DFT results

the reaction SiH3SiH2SiH2* → SiH2SiH2* + SiH3* on Si/Ti-terminated C54-TiSi2(131) (axes a < b < c) by harmonic transition-state theory on rev-vdW-DF2 (remark: this method missed its lab check on barriers; the path may not begin at the reactant's pose) → log10 of the reverse reaction rate per site in s⁻¹ at unit coverages and 300 °C 3.4